| Compound | Space group | Theory | Bulk modulus B_0 [GPa] | experimental value |
|---|---|---|---|---|
| Fe | Fm-3m | GGA-PBEsol | 278 | Fe (bcc, Im-3m): bulk modulus = 173 GPa |
| InLaN2 | P4/mmm | PET-OMat-S (machine-learned potential) | 117 | - |
| GeBiSb3Te7 | P3m1 | DFT-LDA | 44 | - |
| cubic vanadium carbide | - | optB88-vdW | 304 | - |